First-principles data

Compound	Space group	System	Theory	Remark	Result
VSe4	C2/c	-	r2SCAN meta-GGA	doubtful: it includes the strain energy of another functional's geometry	energy of formation -0.5 eV per atom
ZrPdNi2Si4	Pm, No. 6	+4.5% biaxial strain parallel to (001)	PET-OMat-S (machine-learned potential)	-	volume 14 Å³ per atom
Cs4GaTaCl12	R-3m, No. 166	-	DFT (PBEsol)	-	volume 31 Å³ per atom
In3AlN4	R3m, No. 160	fixed In3GaN4 cell	CHGNet 0.3.0 (machine-learned potential)	-	bulk modulus 115 GPa
Nb2WMo2	I4/mmm	-3% uniaxial strain along [100]	LAK	-	density of states within about 0.2 eV of the Fermi level 0.512 states/eV per atom
In3Ga2N5	C2/m, No. 12	-	DFT (PBE)	-	mean electron mass 0.22 electron masses
SnSi5Ge6	C2, No. 5	-	GFN1-xTB (tight binding)	without LO-TO splitting	top optical phonon 343 cm⁻¹
RbKHo2S4	C2/m, No. 12	-	PET-OMat-S (machine-learned potential)	without LO-TO splitting	top optical phonon 268 cm⁻¹